Formula, Space group, Theory, Result
orthorhombic Y₆ZnSe₄, "Cmcm, No. 63", r2SCAN+rVV10, (ρλ)_max (worst transport axis) 33.9 ×10⁻¹⁶ Ω m²
tetragonal Ba₇Bi₂AsO₂, "I4/mmm, No. 139", r2SCAN+rVV10, (ρλ)_max (worst transport axis) 126 ×10⁻¹⁶ Ω m²
La5Mg4Ga4, I4/m, r2SCAN, (ρλ)_max (worst transport axis) 35.4 ×10⁻¹⁶ Ω m²; current spin polarisation P 1 %
tetragonal MgHf₂Zn₂, "P4/mbm, No. 127", r2SCAN, (ρλ)_max (worst transport axis) 18.9 ×10⁻¹⁶ Ω m²
tetragonal Nb₂Ru₅GaSi₂, "P4/mbm, No. 127", r2SCAN, (ρλ)_max (worst transport axis) 74.7 ×10⁻¹⁶ Ω m²
monoclinic Sr₃Ag₄Zn₂, "C2/m, No. 12", r2SCAN, (ρλ)_max (worst transport axis) 23.4 ×10⁻¹⁶ Ω m²
tetragonal Cr₂MnZn, "P4mm, No. 99", r2SCAN, (ρλ)_max (worst transport axis) 488 ×10⁻¹⁶ Ω m²
rhombohedral Pd₁₂Cu₆Sn, "R3̄, No. 148", r2SCAN, (ρλ)_max (worst transport axis) 20.4 ×10⁻¹⁶ Ω m²
tetragonal Ba₂MgAu₃Ge₄, "P4̄m2, No. 115", r2SCAN, (ρλ)_max (worst transport axis) 45.0 ×10⁻¹⁶ Ω m²
Ni2Pd5, C2/c, r2SCAN, (ρλ)_max (worst transport axis) 14.4 ×10⁻¹⁶ Ω m²; current spin polarisation P 62 %
monoclinic BaLa₄Mn₅O₁₅, "C2/m, No. 12", r2SCAN+U, (ρλ)_max (worst transport axis) 43.7 ×10⁻¹⁶ Ω m²; current spin polarisation P 100 %
monoclinic KBaCrS₄, "P2₁/m, No. 11", r2SCAN+rVV10, (ρλ)_max (worst transport axis) 288 ×10⁻¹⁶ Ω m²; current spin polarisation P 100 %
AgGa, Pnma, r2SCAN, (ρλ)_max (worst transport axis) 23.8 ×10⁻¹⁶ Ω m²
trigonal CoPtRuO₆, "P3̄1c, No. 163", r2SCAN+U, (ρλ)_max (worst transport axis) 41.4 ×10⁻¹⁶ Ω m²; current spin polarisation P -44 %
monoclinic Ba₂SrYO₄, "P2/m, No. 10", r2SCAN, (ρλ)_max (worst transport axis) 41.1 ×10⁻¹⁶ Ω m²
tetragonal Ta₈W, "I4/mmm, No. 139", r2SCAN, (ρλ)_max (worst transport axis) 8.10 ×10⁻¹⁶ Ω m²
monoclinic CeSbOS₂, "P2₁/m, No. 11", r2SCAN+rVV10, (ρλ)_max (worst transport axis) 945 ×10⁻¹⁶ Ω m²; current spin polarisation P -40 %
hexagonal SrPtSb, "P6̄m2, No. 187", r2SCAN+rVV10, (ρλ)_max (worst transport axis) 27.3 ×10⁻¹⁶ Ω m²
orthorhombic Ta₄VRu₃, "Pmmm, No. 47", r2SCAN, (ρλ)_max (worst transport axis) 30.7 ×10⁻¹⁶ Ω m²
monoclinic Mo₅C₂, "C2/c, No. 15", r2SCAN, (ρλ)_max (worst transport axis) 17.1 ×10⁻¹⁶ Ω m²
monoclinic FeNb₄S₈, "C2/m, No. 12", r2SCAN+rVV10, (ρλ)_max (worst transport axis) 127 ×10⁻¹⁶ Ω m²
monoclinic Y₆C₃Se₂, "C2/m, No. 12", r2SCAN, (ρλ)_max (worst transport axis) 47.6 ×10⁻¹⁶ Ω m²; current spin polarisation P 9 %
orthorhombic BaPt₂Zn₅, "Immm, No. 71", r2SCAN, (ρλ)_max (worst transport axis) 24.0 ×10⁻¹⁶ Ω m²
LiSrPd, P4/nmm, r2SCAN, (ρλ)_max (worst transport axis) 21.3 ×10⁻¹⁶ Ω m²
orthorhombic Mg₂CuAu₃, "Cmmm, No. 65", r2SCAN, (ρλ)_max (worst transport axis) 10.9 ×10⁻¹⁶ Ω m²
orthorhombic LaPdSn₃, "Pmn2₁, No. 31", r2SCAN, (ρλ)_max (worst transport axis) 65.3 ×10⁻¹⁶ Ω m²
ZrTiB4, P6/mmm, r2SCAN, (ρλ)_max (worst transport axis) 29.0 ×10⁻¹⁶ Ω m²
tetragonal Ti₈Nb, "I4/mmm, No. 139", r2SCAN, (ρλ)_max (worst transport axis) 8.37 ×10⁻¹⁶ Ω m²
tetragonal LaNi₂AsP, "P4/nmm, No. 129", r2SCAN, (ρλ)_max (worst transport axis) 38.3 ×10⁻¹⁶ Ω m²
tetragonal Ti₃NiZn₂, "P4mm, No. 99", r2SCAN, (ρλ)_max (worst transport axis) 80.4 ×10⁻¹⁶ Ω m²
HfTaN, C2/m, r2SCAN, (ρλ)_max (worst transport axis) 35.4 ×10⁻¹⁶ Ω m²
tetragonal PuCdSb₂, "P4/nmm, No. 129", r2SCAN+rVV10, (ρλ)_max (worst transport axis) 361 ×10⁻¹⁶ Ω m²